{"formula": "Ti6Al2C", "sg": "Fm-3m", "xc": "r2SCAN, for the best-conducting or the mean polarisation", "remark": "above a zero of ε1 at 0.15 eV that is too damped to count", "lowest plasmon energy for the electric field along the most conductive direction or averaged over directions [eV]": 16.43}
{"formula": "B2 YSb", "xc": "r2SCAN, for the best-conducting or the mean polarisation", "remark": "above a zero of ε1 at 1.53 eV that is too damped to count", "lowest plasmon energy for the electric field along the most conductive direction or averaged over directions [eV]": 15.25}